Calculated properties

Compound & System & Theory & Mean Born dynamical charge of Dy [e] & Mean Born dynamical charge of Zr [e] & Mean Born dynamical charge of O [e] \\
\hline
dysprosium-doped ZrO2, monoclinic P21/c polymorph, 18.8% cation-site substitution, 4.69% of O sites vacant as compensation & fully relaxed, single Zr26Dy6O61 SQS & r2SCAN+rVV10 & 3.93 & 5.20 & -2.60 \\